Computed values

Task: estimate the SCAN result for orthorhombic TiAuAl (#71) (remark: doubtful: it includes the strain energy of another functional's geometry).
Answer: formation energy from the elements -0.68 eV atom⁻¹

Task: estimate the HSE06 result for tetragonal BaIn₂AgZn (#107).
Answer: volume 26.5 Å^3/atom

Task: estimate the PBEsol result for cubic PtGe₂ (#225).
Answer: formation energy from the elements -0.35 eV atom⁻¹

Task: estimate the LDA result for tetragonal MgSrZnN₂ (#107).
Answer: average DOS within approximately ±0.2 eV of the Fermi level 0.042 states/eV per atom

Task: estimate the PBEsol result for tetragonal InBN₂ (#115) (remark: without LO-TO splitting).
Answer: top zone-centre optical mode 880 cm^-1

Task: estimate the r2SCAN result for FeRh2In (P4/mmm).
Answer: average DOS within approximately ±0.2 eV of the Fermi level 0.568 states/eV per atom, mean Fermi speed 3.425 10⁵ m/s, spin polarization near the Fermi level -42.98 % and largest local spin magnetic moment μ_spin 3.483 Bohr magnetons

Task: estimate the HSE06 result for Ta2GeP (Pc).
Answer: volume 16.6 Å^3/atom

Task: estimate the TM result for rhombohedral SrCaSSe (#160).
Answer: formation energy from the elements -2.19 eV atom⁻¹

Task: estimate the PBEsol result for monoclinic C₄SiGe₅ (#8) (remark: without LO-TO splitting).
Answer: top zone-centre optical mode 986 cm^-1

Q: What does SOGGA11 give for tetragonal K₂SrSiO₄ (#121)?
A: The electron effective mass m* is 0.64 m₀.

Task: estimate the PBEsol result for hexagonal AgScO₂ (#194).
Answer: formation energy from the elements -2.35 eV atom⁻¹

Q: What does r2SCAN give for orthorhombic ZrSi₂C₃ (#44)?
A: The calculated E_g is 0.60 eV.

Task: estimate the r²SCAN+rVV10 result for SrGeF (R-3m).
Answer: volume 20.6 Å^3/atom

Q: What does r2SCAN give for orthorhombic Ba₃CaIr₂Ag₂N₂ (#69)?
A: The average bond length from Ca to its 2 closest atoms is 2.655 angstrom.

Task: estimate the r2SCAN result for orthorhombic RbKNa₂SeS (#44).
Answer: theoretical density 2.738 g/cm^3, mean nearest-neighbour distance 3.004 angstrom, lattice parameter along the a axis 6.684 angstrom, lattice parameter b 6.703 angstrom, unit cell dimension c 15.25 angstrom and average bond length from Se to its 4 closest atoms 2.910 angstrom

Task: estimate the HISS result for trigonal GaBNSb (#156) (under biaxial strain of +2.4% in the (0001) plane).
Answer: calculated E_g 0.00 eV

Q: What does PBEsol give for cubic perovskite LiTaO₃ (remark: doubtful: two programs disagree under PBEsol)?
A: The softest optical mode frequency at q = 0 (negative if unstable) is -220.6 cm^-1.

Task: estimate the r2SCAN result for HfAuIn (F-43m).
Answer: lattice parameter along the a axis 6.422 angstrom, theoretical density 12.29 g/cm^3, mean nearest-neighbour distance 2.781 angstrom and minimum Au–neighbor distance d_min 2.781 angstrom

Task: estimate the PBEsol result for WAlO4 (Cmmm) (-1.5% uniaxial strain along [001]).
Answer: average DOS within approximately ±0.2 eV of the Fermi level 0.212 states/eV per atom, E_strained − E_unstrained 2.741 meV per atom and stress along the uniaxial loading direction (positive for tension) -6.000 GPa

Q: What does PBEsol give for rhombohedral Hg₄SiGe₃ (#160) (remark: without LO-TO splitting)?
A: The top zone-centre optical mode is 417 cm^-1.

Q: What does r2SCAN give for GeHf3C3Sn (Amm2)?
A: The softest optical mode frequency at q = 0 (negative if unstable) is 44.97 cm^-1.

Q: What does r2SCAN give for MgAgCu2 (P4/mmm)?
A: The formation energy from the elements is -0.01 eV atom⁻¹.

Q: What does SCAN+rVV10 give for orthorhombic AuInSSe (#24) (remark: doubtful: it includes the strain energy of another functional's geometry)?
A: The formation energy from the elements is -0.35 eV atom⁻¹.

Task: estimate the r2SCAN result for SrCa2As2P (Amm2).
Answer: calculated E_g 0.32 eV

Task: estimate the LDA result for orthorhombic Ca₆Ni₃PdRh₂ (#71).
Answer: volume 18.0 Å^3/atom

Q: What does r2SCAN give for monoclinic AlGaSSe₂ (#9)?
A: The static dielectric constant κ is 7.1.

Task: estimate the rVV10 result for Sc2CF2 (P-3m1).
Answer: Hill shear modulus 59.00 GPa, E_Hill 142.5 GPa, elastic stiffness coefficient c11 255.4 GPa, elastic stiffness coefficient c12 73.14 GPa and elastic stiffness coefficient c13 56.82 GPa

Q: What does PBEsol give for rhombohedral CsLuTeSe (#160)?
A: The volume is 33.2 Å^3/atom.

Q: What does DSH give for anti-Ruddlesden–Popper Ca₄Bi₂O (+4.5% shear deformation between [100] and [001])?
A: The calculated minimum direct band gap is 2.009 eV.

Task: estimate the HSE06 result for monoclinic Ta₂Se₃ (#11) (under biaxial strain of +2.4% in the (100) plane).
Answer: volume 20.7 Å^3/atom

Q: What does r2SCAN give for orthorhombic CsRb₃Sb₂F₁₀ (#38)?
A: The static dielectric constant κ is 7.1.

Q: What does r2SCAN give for rhombohedral Al₅N₂As₂Sb (#160)?
A: The volume is 18.4 Å^3/atom.